First-principles data

SrCuNiP2 (space group F222) (F222 order) was studied in PET-OMat-S (machine-learned potential), where its bulk modulus B$_0$ equals 90 GPa.
Within MACE-MPA-0 (machine-learned potential), Ge6Se5 (space group C2/m) is found to have a bulk modulus B$_0$ of 16 GPa.
rhombohedral La1 Rb1 Se2 (space group R$\bar{3}$m) (on the lattice of RbLaS2) was studied in PBEsol+D3, where its bulk modulus B$_0$ equals 53 GPa.
monoclinic Cl4 In2 Rb1 Tl1 (space group P2/m) was studied in PBEsol, where its bulk modulus B$_0$ equals 22 GPa.
tetragonal Ni3 Sn1 (space group I4/mmm) was studied in r2SCAN, where its bulk modulus B$_0$ equals 186 GPa.
cubic Mg6 O8 Pb1 (space group Fm$\bar{3}$m) was studied in r2SCAN, where its bulk modulus B$_0$ equals 134 GPa.
hexagonal Ba1 Rh3 Sn2 (space group P6/mmm) was studied in HSE06, where its bulk modulus B$_0$ equals 116 GPa.
Within PET-MAD-S 1.6 (machine-learned potential), rhombohedral Al2 C1 S1 (space group R$\bar{3}$m) is found to have a bulk modulus B$_0$ of 142 GPa.
Measurements on BaWO4 (I41/a) find a bulk modulus of 57 GPa. scheelite-type BaWO$_4$ (started as I41/a) was studied in PBEsol, where its bulk modulus B$_0$ equals 63 GPa.
rhombohedral Ag1 Bi1 In2 (space group R3m) was studied in SevenNet-0 (machine-learned potential), where its bulk modulus B$_0$ equals 42 GPa.
NaEuAg2Cu2Ge4 (space group C222) was studied in SevenNet-0 (machine-learned potential), where its bulk modulus B$_0$ equals 65 GPa.
Within PBEsol, tetragonal Au1 Hg1 Y4 (space group P4/mmm) (on the lattice of Y4AuZn) is found to have a bulk modulus B$_0$ of 65 GPa.
Within LDA, Zr2TiS6 (space group P-31m) is found to have a bulk modulus B$_0$ of 47 GPa.
Within PET-OMat-S (machine-learned potential), Sc4Si2N (space group I4/mmm) is found to have a bulk modulus B$_0$ of 98 GPa.
tetragonal Ag2 Pd5 Te1 (space group I4mm) was studied in PET-OMat-S (machine-learned potential), where its bulk modulus B$_0$ equals 117 GPa.
hexagonal Ge1 Mn1 N2 (space group P6$_3$/mmc) was studied in SevenNet-l3i5 (machine-learned potential), where its bulk modulus B$_0$ equals 110 GPa.